Computed values

| Crystal | Space group | System | Theory | Remark | Result |
|---|---|---|---|---|---|
| V4CdO10 | C2/m | - | r2SCAN meta-GGA | - | max. atomic spin moment ms 0.950 μB |
| FeCuAl | P4/nmm | spins up-up-down-down | PBEsol+SOC | - | max. atomic spin moment ms 1.570 μB; largest single-atom μ_orb (magnitude) 0.048 μB; ΔE vs. the FM-start solution 133.7 meV per Fe atom |
| MnNiCl₆ | P3̄1m, No. 162 | - | r2SCAN+rVV10 | - | max. atomic spin moment ms 3.007 μB |
| SrRuTeO₆ | P312, No. 149 | - | GGA-PBEsol | - | max. atomic spin moment ms 1.447 μB |
| Cs₂NaVI₆ | P3̄m1, No. 164 | - | HSE06 hybrid DFT | doubtful: the cells may be in different spin or electronic states, so their differences needn't come from the stated change | max. atomic spin moment ms 2.025 μB |
| FrCrS₂ | R3̄m, No. 166 | moments at tetrahedral angles | GGA-PBEsol | - | max. atomic spin moment ms 2.640 μB; E − E(FM start) 64.76 meV per Cr atom |
| CoFCl | P2₁/m, No. 11 | ↑↑↓↓ spin order | TASK | - | max. atomic spin moment ms 2.685 μB |
| Au₄CoSn₂S₇ | C2, No. 5 | - | r2SCAN meta-GGA | not the ground state | max. atomic spin moment ms 2.363 μB |
| MnGeO₄ | C2/m, No. 12 | - | HSE06 hybrid DFT | - | max. atomic spin moment ms 2.829 μB |
| Ca₂NiO₃F | P4/nmm, No. 129 | using the Sr₂NiO₃F cell parameters | HSE06 hybrid DFT | - | max. atomic spin moment ms 0.906 μB |
| AuCuFe2O4 | P-6m2 | -1.2% biaxial strain in the (0001) plane | LAK | - | max. atomic spin moment ms 4.130 μB |
| BiY2FeO6 | R3 | - | PBEsol+SOC | not the ground state | max. atomic spin moment ms 3.920 μB; largest single-atom μ_orb (magnitude) 0.023 μB |
| C₁₄H₂₄N₂NiO₁₅P₄ | C2/c, No. 15 | under 4 GPa | DFT-LDA | - | max. atomic spin moment ms 1.514 μB |
| CrPt5 | P4/mmm | +1% biaxial strain in the (001) plane, other dimensions held | WC | doubtful | max. atomic spin moment ms 0.529 μB |
| NaCuMnSe₂ | Cm, No. 8 | (001) plane strained biaxially by +1.6%, remaining dimensions unchanged | r2SCAN meta-GGA | - | max. atomic spin moment ms 4.273 μB; E_strained − E_unstrained 3.677 meV/atom; average in-plane stress (tensile positive) 1.762 GPa |
| CoCrS2Br2 | - | sheet, +2% uniaxial strain along a shortest lattice vector | HSE06 hybrid DFT | - | max. atomic spin moment ms 2.815 μB |
| Ca₂Co₂CuO₅ | Amm2, No. 38 | (001) plane strained biaxially by +2%, remaining dimensions unchanged | r2SCAN meta-GGA | - | max. atomic spin moment ms 2.259 μB; E_strained − E_unstrained 10.25 meV/atom; average in-plane stress (tensile positive) 4.368 GPa |
| RbErS₂ | R3̄m, No. 166 | - | B3LYP | - | max. atomic spin moment ms 2.954 μB |
| Sr₃HfTiMnO₉ | P3m1, No. 156 | using the Ba₃HfTiMnO₉ cell parameters | DD-r2SCANH | - | max. atomic spin moment ms 2.955 μB |
| ErSeBr | Pmmn, No. 59 | using the ErSeI cell parameters | r2SCAN+D3(BJ) | - | max. atomic spin moment ms 2.947 μB |
| LaNiO2 | R-3m | on the lattice of GdNiO2 | PBEsol+SOC | - | max. atomic spin moment ms 0.813 μB; largest single-atom μ_orb (magnitude) 0.166 μB |
| PuSi | Fm3̄m, No. 225 | - | HISS | not the ground state | max. atomic spin moment ms 5.037 μB; ΔE relative to Pnma 1069 meV/atom |
| Mo₂Ta₂S₅Te₃ | P3m1, No. 156 | - | PBEsol+SOC | - | max. atomic spin moment ms 0.023 μB |
| FePd₂Cu | I4/mmm, No. 139 | ↑↑↓↓ spin order | DFT-LDA | - | max. atomic spin moment ms 2.960 μB; ΔE vs. the FM-start solution 82.03 meV per Fe atom |